First-principles data

Q: What does r²SCAN give for Ba1 Cs2 O12 P4 [I-4]?
A: The electrons per atom (filled shells, O 2p) is 5.1 and the band centre from the valence band top (filled shells, O 2p) is -2.19 eV.

Q: What does r²SCAN+U give for CaYNiO4 [I4mm]?
A: The mean Bader charge (Ca) is 1.59 e, the mean Bader charge (Y) is 2.21 e, the mean Bader charge (Ni) is 1.45 e and the mean Bader charge (O) is -1.31 e.

Task: estimate the r²SCAN+U result for Cr1 Ge1 O6 W1 [P4_2nm].
Answer: gap slope with pressure 2.6 meV/GPa, calculated gap slope with log volume -0.67 eV, log moment slope with log volume 0.26 and hydrostatic bulk modulus 253 GPa

Q: What does r²SCAN+rVV10 give for Cs1 Se3 V1 [C222_1]?
A: The states at the Fermi level is 0.24 per eV per atom.

Q: What does r²SCAN give for Be1 Lu1 Na1 Se3 [Cmcm]?
A: The energy of formation is -1.52 eV per atom.

Task: estimate the r²SCAN+U result for Br4 O2 Pu1 Rb2 [C2/m].
Answer: sizes of spin moments (with spin-orbit coupling, Pu) 1.51 μB and net spin moment (with spin-orbit coupling) 1.89 μB per formula unit

Q: What does r²SCAN give for In5 Ti2 Zr1 [I4/mmm]?
A: The states at the Fermi level per eV per atom of its element (Zr 4d) is 0.61, the states at the Fermi level per eV per atom of its element (Ti 3d) is 1.05, the states at the Fermi level per eV per atom of its element (In 5s) is 0.015 and the states at the Fermi level per eV per atom of its element (In 5p) is 0.13.

Task: estimate the r²SCAN+rVV10 shifted to the HSE06 gap result for Ba1 H1 K2 Sb1 [P4/mmm].
Answer: refractive index at long wavelengths 2.60, electronic permittivity 6.77, refractive index at 589 nm 2.94, birefringence at long wavelengths 0.350, birefringence at 589 nm 0.323 and onset of direct absorption at 1 per μm 1.25 eV

Task: estimate the r²SCAN result for Ge1 Rh2 V1 [I4/mmm].
Answer: states at the Fermi level 0.39 per eV per atom

Task: estimate the r²SCAN result for Ga1 N1 Sc3 [Cmcm].
Answer: field gradient Vzz (Ga) 10.4 ×10²¹ V/m², field gradient's asymmetry (Ga) 0.34, quadrupole coupling size (Ga) 43.2 MHz, highest NQR line (Ga) 22.0 MHz, field gradient Vzz (N) -0.28 ×10²¹ V/m² and field gradient's asymmetry (N) 0.73

Task: estimate the r²SCAN+rVV10 result for CsNaLiSb [P21/m].
Answer: volume 34.2 Å³ per atom

Q: What does r²SCAN give for Cu2 Ga1 Zr2 [P4/mbm]?
A: The absorption of a small sphere in water (400 to 700 nm) is 17 μm²/μm³ and the absorption of a small sphere in water (700 to 1350 nm) is 5.1 μm²/μm³.

Task: estimate the r²SCAN result for O4 Sc4 Se3 [Amm2].
Answer: density 4.75 g/cm³

Q: What does r²SCAN give for Ca2Mg6Ge3 [P-62m]?
A: The colour CIELAB (L*) is 77, the colour CIELAB (a*) is -3, the colour CIELAB (b*) is -2 and the colour CIELAB (C*) is 3.

Task: estimate the r²SCAN+rVV10 result for PbReO4Cl [C2/m].
Answer: energy of formation -1.65 eV per atom

Task: estimate the r²SCAN result for Ga1 Pd9 Ta2 [P4/mmm].
Answer: interband ε2 (0.5 eV) 22, interband ε2 (0.75 eV) 19, interband ε2 (1 eV) 29, interband ε2 (1.25 eV) 30, interband ε2 (1.5 eV) 35 and interband ε2 (2 eV) 39

Q: What does r²SCAN+rVV10 give for Au1 Rb2 Sb1 [Cmcm]?
A: The mean electron mass is 0.42 electron masses.

Q: What does r²SCAN+rVV10 give for Br5 Cl1 Cs2 Pu1 [I4mm]?
A: The distance to the next valence band of its spin is 0.02 eV.

Task: estimate the r²SCAN shifted to the HSE06 gap result for Ag1 F6 Ir1 Pd1 [P4_2nm].
Answer: refractive index at long wavelengths 2.25, electronic permittivity 5.05, refractive index at 589 nm 1.35, birefringence at long wavelengths 0.013, birefringence at 589 nm 0.645 and onset of direct absorption at 1 per μm 1.61 eV

Task: estimate the r²SCAN+rVV10 result for Br1 Cl1 Np1 Se2 [P-1].
Answer: net moment 0.00 μB per atom

Task: estimate the r²SCAN result for La4 Sc1 [I4/mmm].
Answer: colour CIELAB (L*) 85, colour CIELAB (a*) 1, colour CIELAB (b*) -2 and colour CIELAB (C*) 2

Q: What does r²SCAN+rVV10 give for Ag3 Sc3 Te8 Ti1 [R-3m]?
A: The field gradient Vzz (Ti) is -1.33 ×10²¹ V/m², the field gradient's asymmetry (Ti) is 0.00, the quadrupole coupling size (Ti) is 7.93 MHz and the highest NQR line (Ti) is 1.70 MHz.

Q: What does r²SCAN+rVV10 give for MgBi2 [C2/m]?
A: The energy of formation is -0.03 eV per atom.

Task: estimate the r²SCAN result for Ca3 Ge4 Ni2 [C2/m].
Answer: colour CIELAB (L*) 72, colour CIELAB (a*) 1, colour CIELAB (b*) 4 and colour CIELAB (C*) 5

Q: What does r²SCAN give for Co1 Cr1 Ir2 [Amm2]?
A: The plasma frequency is 4.36 eV, the rms Fermi velocity is 3.50 ×10⁵ m/s, the resistivity times mean free path is 10.0 ×10⁻¹⁶ Ω m², the lowest plasma frequency is 4.24 eV, the highest plasma frequency is 4.58 eV and the resistivity times mean free path along best axis is 8.29 ×10⁻¹⁶ Ω m².

Q: What does r²SCAN shifted to the HSE06 gap give for Cs1 Nd1 O12 P4 [P2_1/c]?
A: The refractive index at long wavelengths is 1.62, the electronic permittivity is 2.63, the refractive index at 589 nm is 1.63, the birefringence at long wavelengths is 0.009, the birefringence at 589 nm is 0.009 and the Abbe number is 77.

Task: estimate the HSE result for Bi3 La2 Y1 [Immm].
Answer: calculated band gap with spin-orbit coupling 0.00 eV

Q: What does r²SCAN+rVV10 shifted to the HSE06 gap give for Br2 Cs1 Na1 [P4/nmm]?
A: The refractive index at 589 nm (across c) is 1.66 and the refractive index at 589 nm (along c) is 1.67.

Q: What does r²SCAN give for Np1 O6 Pb1 Zr1 [P-31c]?
A: The effective density of valence states at 300 K is 5.8e+19 per cm³, the distance to the next valence band of its spin is 0.11 eV and the distance to the valence top of the other spin is 0.22 eV.

Task: estimate the r²SCAN+rVV10 result for SrCe4S8 [C2/m].
Answer: volume 30.8 Å³ per atom

Task: estimate the r²SCAN result for Hf1 P4 Sc2 Y1 [P2/m].
Answer: energy of formation -1.67 eV per atom

Q: What does r²SCAN give for SrLa2Mg [Immm]?
A: The states at the Fermi level is 1.07 per eV per atom.